Computed values

stannite Cu2HgSnSe4 in I-42m, +1% uniaxial strain along [110]; SevenNet-l3i5+D3(BJ) (machine-learned potential); strain energy per atom 0.350 meV/atom; stress along the uniaxial loading direction (positive for tension) 0.464 GPa
hR24-WB3 in R-3m; HISS+SOC; V/N 9.0 Å3/atom
Zr$_{6}$In$_{3}$C$_{2}$As in Cm, monoclinic; optB86b-vdW; density of states within about 0.4 eV of the Fermi energy 0.503 states/eV per atom
Li2ZnCl4 in P-42m; DFT (PBEsol); heat of formation -1.57 eV atom⁻¹